First-principles data

As1 Pd5 Y1(001) surface [P4/mmm] by DFT-r2SCAN -> surface energy 1.15 J/m²
Ge4 Lu1 Zr1(111) surface [Amm2] by DFT-r2SCAN -> surface energy 1.27 J/m²
Mn1 Mo1 N2(012) surface [Pbcm] by DFT-r2SCAN -> surface energy 2.24 J/m²
Ir1 Rh1 Tb2(110) surface [Fm3̄m] by DFT-r2SCAN -> surface energy 1.45 J/m²
Cr1 F6 In3(011̄2) surface [R3̄] by DFT-r2SCAN -> surface energy 0.14 J/m²
Ca3 Cr1 S5(213̄1) surface [P6₃/mcm] by DFT-r2SCAN (remark: perhaps lowered by a distortion) -> surface energy 0.62 J/m²
Gd3Pt [Pnma], (021) surface by DFT-r2SCAN -> surface energy 1.01 J/m²
CdSnGeAsP [P1], (110) surface by DFT-r2SCAN -> surface energy 0.74 J/m²
BiZrO4 [P-1], (010) surface by DFT-r2SCAN -> surface energy 0.80 J/m²
Ca3 Ga2 P4(101̄) surface [C2/c] by DFT-r2SCAN -> surface energy 0.58 J/m²
Ga4S [I4/m], (100) surface by r²SCAN+rVV10 (remark: perhaps lowered by a distortion) -> surface energy 0.09 J/m²
double perovskite strontium yttrium niobate(010) surface by DFT-r2SCAN -> surface energy 1.20 J/m²